Calculated properties

Task: estimate the MGGAC result for W_Ge in GeAs2Te4 [R-3m] (substituted fraction x = 1/4) (remark: doubtful: the moment doesn't fit the electron count, so bands are partly filled on this k-mesh).
Answer: total magnetic moment per cell 3.484 μ_B and maximum local spin moment 1.951 μ_B